Simulation summary

r2SCAN+SOC predicts that C6H16Cl4N2O4Pd in P-1 has a hole-band spin splitting of 0.00 meV, a k-linear spin-splitting coefficient of the valence band of 0.00 eV Å, a conduction-band spin splitting of 0.00 meV and a spin-splitting coefficient α for conduction electrons of 0.00 eV Å.